Calculated properties

aluminum antimonide (AlSb) [F-43m], CTB on (111), twin related by rotation about the plane normal, not by reflection | LDA on r²SCAN geometries | step in an electron's potential energy across the fault (going towards the cation face): 0.004 eV